compound; space group; system; theory; computed E_gap [eV]
Cd2AsI; -; freestanding sheet, two layers, parallel, I over As; HSE06@PBE; 0.77
ordered Al0.5Ga0.5N; Pmm2, No. 25; 3 + 3 superlattice; PBEsol+D3(BJ); 2.45
NiFeSeTe; P3m1, No. 156; 1 + 1 superlattice; PBEsol; 0.00
ordered In0.5Ga0.5S; Pmn21, No. 31; -; HSE06@PBE; 1.99
ordered Mg0.5Zn0.5Se; Pmc21, No. 26; 1 + 1 superlattice; PBE0; 3.69